Calculated properties

formula, case, functional, remark, ¹⁷O quadrupolar coupling constant C_Q [MHz], electric-field-gradient (EFG) asymmetry η
non-crystalline InGaZnO₄, "O atom (bonded to 1 In and 2 Ga; to 2 In and 1 Ga without the defect; 2.94 Å from the defect) at interstitial H (charge -1; as a hydroxyl; nearest metals Ga at 2.5 Å, Ga at 2.7 Å, In at 2.7 Å, Zn at 2.7 Å and Ga at 2.8 Å)", r²SCAN, "such values missed their lab check; a learned potential made the glass; it may ionize in a larger cell; metals trap two of the electrons, and in HSE06 such forms are almost never as stable as charge +1; includes a lasting rearrangement of the glass", 4.55, 0.44